Computed values

| compound | case | theory | remark | C_Q(¹⁷O) [MHz] |
|---|---|---|---|---|
| a-InGaZnO4 cooled at a rate of 3 × 10¹² K/s | O atom (bonded to 3 In and 1 Zn; 3.21 Å from the defect) at interstitial H (charge +1; as a hydroxyl; nearest metals In at 2.5 Å, In at 2.7 Å, In at 2.7 Å, Zn at 2.7 Å and Ga at 2.7 Å) | LAK on r2SCAN geometries | such values missed their lab check; a learned potential made the glass | -2.16 |